First-principles data

Q: What does r2SCAN+SOC give for ThRh2 [P63/mmc] (at 3 GPa)?
A: The calculated band gap E_g is 0.00 eV.

Task: estimate the r2SCAN meta-GGA result for Al3Cu [Pm-3m].
Answer: cell volume per atom 14.7 A^3/atom

Task: estimate the revPBE result for AlIn6N5As2 [R3m].
Answer: formation energy 0.10 eV per atom

Q: What does SevenNet-0 (machine-learned potential) give for Ba3Al2SnO8 [Cm]?
A: The G_VRH is 47.32 GPa, the aggregate Young's modulus Y (VRH) is 114.4 GPa, the ν_H is 0.209, the longitudinal wave speed c_L in a polycrystal is 4.687 km s⁻¹, the isotropic aggregate V_S is 2.843 km s⁻¹ and the Θ_D (elastic) is 384.1 K.